We ran r2SCAN on the complex formed by hafnium-site calcium and oxygen-site sulfur in monoclinic HfO₂ (P2₁/c) (charge +2, on the O site with 3 Hf at 2.04 to 2.14 Å, atom: O with 1 S at 1.65 Å, 2 Hf at 2.09 to 2.48 Å and 1 Ca at 2.32 Å, 1.6 Å from the defect) and found that its ground-state partial charge on oxygen from Bader analysis is -1.28 e and its O Bader charge variation ΔQ with respect to the perfect lattice is 0.01 e.